First-principles data

crystal  symmetry  method  result
Sr2Ag3  Immm  r2SCAN  ε_1 at 633 nm -9.1; imaginary part of the dielectric constant at a wavelength of 633 nm 7.7
Rb2AgYF6  P2_1/c, #14  r2SCAN  average volume per atom 18.5 Å³/atom